{"formula": "clean Cu(111)", "case": "phenol adsorbed, 0.88 nm² cell", "xc": "transition-state theory on optB88-vdW//r2SCAN+rVV10", "remark": "not checked against measurements", "Arrhenius activation energy of molecular desorption (250 °C) [eV]": 0.66, "log10 of the rate constant of molecular desorption in s⁻¹ (150 °C)": 8.5, "log10 of the rate constant of molecular desorption in s⁻¹ (250 °C)": 10.0, "log10 of the rate constant of molecular desorption in s⁻¹ (350 °C)": 11.0, "log10 of the rate constant of molecular desorption in s⁻¹ (450 °C)": 11.7}